Simulation summary

Ir self-diffusion along the Σ5 (001) twist grain boundary in fcc Ir by RPBE (remark: the same calculation in r2SCAN missed its lab check; may depend on the cell's width) -> activation energy in the easiest direction minus the bulk value -2.00 eV
wurtzite AlN with Sc on 16.7% of the cation sites, with the dopants confined to every second basal plane, stress-free, Al40Sc8N48 cell by r2SCAN+rVV10 (remark: this method missed its lab check) -> high-frequency dielectric constant perpendicular to the c axis 4.62, electronic dielectric constant along [0001] 4.77
defect complex of an oxygen vacancy and an added nitrogen atom near the a-Al$_{2}$O$_{3}$/a-In$_{3}$GaZn$_{2}$O$_{8}$ heterointerface, distance from interface 1 into the amorphous In$_{3}$GaZn$_{2}$O$_{8}$: 2.6 Å by hybrid DFT (HSE06) (remark: one site in one model; the defect moves or rebonds away from this site; a lower structure may be missing; includes a wider rearrangement of the stack; not checked against measurements) -> binding energy of N relative to a free N atom (positive if bound), charge state +2 before and after binding 2.43 eV, energy released on binding a free N atom, with the Fermi level at the valence-band maximum of amorphous In$_{3}$GaZn$_{2}$O$_{8}$ 3.65 eV, E$_{b}$(N) at E$_{F}$ = midgap of a-In$_{3}$GaZn$_{2}$O$_{8}$ (vs. free N atom, E$_{b}$ > 0 means bound) 2.52 eV
monoclinic ZrO$_{2}$, point defect As$_\text{Zr}$, q = +1 by DFT (r2SCAN) -> mean Bader charge per atom for 2 O atoms lying 1.8 Å from the defect center -1.25 e, mean Bader charge per atom for 3 O atoms lying 1.9 Å from the defect center -1.26 e, O Bader charge (one atom, 2.1 Å from the defect center) -1.29 e, O Bader charge (one atom, 3.0 Å from the defect center) -1.28 e, Zr Bader charge (one atom, 3.2 Å from the defect center) 2.66 e, Zr Bader charge (one atom, 3.3 Å from the defect center) 2.67 e
Co(0001) (clean surface), ordered monolayer of the amine C12H27N (R-NH2 → RNH2*, R = dodecyl), surface density 5.44 molecules per nm², 2 in each cell by BEEF-vdW on rev-vdW-DF2 geometries (remark: not checked against measurements; uncertain by about 0.2 μB) -> coating-induced spin moment change of the ferromagnetic slab -0.2 μB per molecule
an O vacancy near the interface of SiO2 on Si(001) (model 2), 1.4 Å into the amorphous SiO2 from interface 1, total charge 0, reaction: Si-Si + H2O → Si-OH + H-Si by hybrid DFT (HSE06) (remark: one path at one site in one model; not checked against measurements) -> reverse barrier 2.24 eV
[Ta(O$_{2}$)$_{2}$(OH)$_{3}$]²⁻ in aqueous solution, distorted pentagonal bipyramidal, singlet, ligand bound by 4 O; ligand, in any protonation state: peroxide by ωB97M-V/SMD//B3LYP-D4 with no outer waters -> lowest Wiberg bond order from Ta to the ligand's O 0.58, highest Wiberg bond order from Ta to the ligand's O 0.67, lowest Wiberg index between tantalum and a hydroxo ligand 0.60, Ta–OH Wiberg bond order (highest value) 0.73
a-InGaZnO$_{4}$ (cooling rate 270 K/ps), In atom (bonded to 6 O; 3.54 Å from the defect) at interstitial H (charge -1; as H on metal; nearest metals Ga at 1.7 Å, Zn at 1.8 Å, Zn at 2.6 Å, In at 3.0 Å and Ga at 3.1 Å) by LAK on r2SCAN geometries (remark: such values missed their lab check, which had only other elements; a learned potential made the glass; usually not the lowest form at this charge) -> C_Q (e²qQ/h) of ¹¹⁵In -228 MHz
Ga-Zn-O in the amorphous phase (Ga:Zn at. ratio 1:2), O atom (bonded to 1 Ga and 3 Zn; 3.72 Å from the defect) at interstitial H (charge -1; as H on metal; nearest metals Zn at 1.6 Å, Zn at 1.7 Å, Zn at 2.9 Å, Ga at 3.0 Å and Zn at 3.2 Å) by DFT (r2SCAN) (remark: not checked against measurements; a learned potential made the glass; usually not the lowest form at this charge; without the cell's charged background, about 0.2 eV higher per unit of positive charge; with the core hole its sign may differ) -> initial-state chemical shift of the O 1s binding energy from its mean in the defect-free film -0.16 eV, change in the atom's initial-state O 1s binding energy on introducing the defect 0.16 eV
non-defect Hf-O bond near the interface of a-InGa$_{3}$Zn$_{2}$O$_{8}$ covered by a-HfO$_{2}$, 3.0 Å into the amorphous HfO2 from interface 1, total charge 0, reaction: among the atoms of Hf-O + HF, a step that breaks O-Hf, O-H, O-Hf, O-Hf, Hf-O, Hf-O and Hf-F and forms Zn-O, O-Hf, O-Hf, O-Hf, O-Hf, O-Hf, O-H, Hf-F, Hf-O, Hf-F and Hf-O by r2SCAN+rVV10 (remark: one path at one site in one model; a more direct path may be much lower; may include a change elsewhere in the stack; more than one step, with one saddle converged; not checked against measurements) -> E$_{TS}$ relative to neutral site + HF(g) 0.04 eV
amorphous SiO$_{2}$ after drying, with 1.4 free OH/nm² and exposed, strained Si centers, O atom (in C2H5O; bonded to C, and to Si of the surface) of reacted Si(OEt)4 (split into C6H15O3Si (on O) and C2H5O (on Si)), adsorbed at an areal density of 0.69/nm² by HSE06 ΔSCF on r2SCAN+rVV10 geometries (remark: its lab check passed, but had no case like this; one small patch, and a learned potential made the glass; the surface is metastable, as it has a lower form; other products may be lower) -> O 1s core ionization energy (relative to the vacuum level of the surface with no adsorbate, calibrated using one experimental peak) 537.80 eV, O 1s chemical shift referenced to the substrate's own O 1s line -0.36 eV
two-atom system of uncharged Ne and Ta in free space, unrestricted formalism, lowest electronic state obtained by scalar-relativistic r2SCAN -> 2M_S at R = 2 Å 3, 2M_S at R = 2.2 Å 3, 2M_S at R = 2.4 Å 3, 2M_S at R = 2.6 Å 3, 2M_S at R = 2.8 Å 3, 2M_S at R = 3 Å 3
interstitial hydrogen near the interface between amorphous Al$_{2}$O$_{3}$ and the underlying amorphous InGaZnO$_{4}$, host a-InGaZnO$_{4}$, depth from interface 2: 6.5 Å, bonded neighbors: 1 O at q = +1, 2 Zn at q = -1 by HISS (remark: one site in one model; shallow levels aren't counted) -> charge state stable throughout the band gap of amorphous InGaZnO$_{4}$ 1 e
NHN adsorbed on Hf/N-terminated HfN(100) by r2SCAN+rVV10//rev-vdW-DF2 (remark: the same calculation in rev-vdW-DF2 missed its lab check; the program warned about an electronic state) -> ΔE$_{form}$ (ref. NH$_{3}$(g) and H$_{2}$(g)) 0.83 eV
aqueous cleavage of the Si-C bond of Si(OH)3-CH2NH2 (a cluster model of a low-k film, as made or after a plasma) by OH⁻, explicit solvation by 3 further H2O, 1 mol dm⁻³ etchant, by an associative mechanism by LC-ωPBE-D3(BJ)/SMD//B3LYP-D4 (remark: this method missed its lab check) -> G$_{rel}$ of the reactant complex (RC) at 25 °C, with the infinitely separated reactants set to zero -5.7 kJ mol⁻¹, ΔG‡(TS1) vs. separated reactants (Si–O formation, 25 °C) 75.2 kJ mol⁻¹, ΔG$_{IM}$ relative to the sum of the isolated reactants (adduct intermediate, T = 25 °C) 44.6 kJ mol⁻¹, relative free energy of TS2 at 25 °C (Si-C cleavage and H transfer, separated reactants taken as zero) 102.0 kJ mol⁻¹, product-complex free energy at 25 °C, referenced to the free reactants -117.9 kJ mol⁻¹
dissociative electron capture by gaseous AlCl3(OH2) to form atomic chlorine and AlCl2(OH2)⁻ (a loose cluster of fragments) by ωB97M-V//ωB97X-D3(BJ) (remark: not checked against measurements) -> thermodynamic threshold (T = 0 K) 3.26 eV
3C-GaP, point defect C$_\text{Ga}$, q = +1, no scattering by free electrons or holes by HSE06 (partly with r2SCAN force constants) + T-matrix and Boltzmann transport (remark: the same calculation in r2SCAN missed its lab check on dopants that give free carriers; the defect's scattering is probably a little low) -> critical defect density n$_{c}$ for a 10% loss of lattice thermal conductivity (LTC) at 300 K 9.3e+18 per cm³, critical defect density n$_{c}$ for a 50% loss of lattice thermal conductivity (LTC) at 300 K 1.2e+20 per cm³
Ru [P63/mmc], Ge on Ru's site at the I2 stacking fault on (0001) by DFT (r2SCAN) (remark: not checked against measurements; the reference site may not be converged) -> E$_{seg}$ at the site nearest the fault plane, negative for binding -0.519 eV
V_Ru on the Ru/Si-terminated (211) surface of CsCl-type RuSi, unreconstructed by RPBE + transition-state theory with r2SCAN vibrations (remark: the same calculation in r2SCAN missed its lab check on pure metals' adatoms; a lower path may exist; this ideal face wouldn't be stable in equilibrium; an unusually large prefactor, for which the harmonic approximation is untested) -> log10 D of the defect itself, not weighted by its concentration, in cm²/s at 300 °C across [01$\bar{1}$] -24.8
fcc Cu, (V$_\text{Cu}$–Mn$_\text{Cu}$) defect complex, ground-state configuration along the migration path by RPBE -> local magnetic moment on the solute atom 3.8 Bohr magnetons, change in total magnetic moment due to the defect 4.4 Bohr magnetons
H-transfer step from adsorbed CH$_{2}$CHOH to the Ni(111) surface, CH$_{2}$CHOH* → CH$_{2}$COH* + H* by harmonic transition-state theory on optB88-vdW//rev-vdW-DF2 (remark: the same calculation in rev-vdW-DF2 missed its lab check on barriers) -> log10 of the forward rate coefficient in s⁻¹ at 200 °C 8.0, log10 of the forward rate coefficient in s⁻¹ at 300 °C 8.8, log10 of the forward rate coefficient in s⁻¹ at 400 °C 9.5, log10 of the reverse reaction rate per site in s⁻¹ at unit coverages and 300 °C 7.7, log10 of the reactive sticking coefficient at 300 °C -0.2
the gas-phase reaction BF3 → BF2 + F by CCSD(T)//PBE0-D3(BJ) (remark: not checked against measurements) -> reaction enthalpy at 298 K 710.5 kJ mol⁻¹
metal-to-metal interface of bcc Mo(110) with an interfacial Si dose of 7.1 × 10¹⁴ at/cm², layers listed bottom to top, close-packed directions aligned by RPBE (remark: the same calculation in r2SCAN missed its lab check; an idealized interface; the parted faces rebuild; a lower structure may exist) -> work of separation at the weakest cut 4.09 J/m^2
gas-phase reaction SnMe3Cl → SnMe3 + Cl by a collision-limit estimate on r2SCAN-D4//PBE0-D3(BJ) (remark: not checked against measurements) -> upper-limit estimate of log10(k$_{∞}$ / s⁻¹) at T = 200 °C -28.5, upper-limit estimate of log10(k$_{∞}$ / s⁻¹) at T = 300 °C -20.6, upper-limit estimate of log10(k$_{∞}$ / s⁻¹) at T = 400 °C -15.0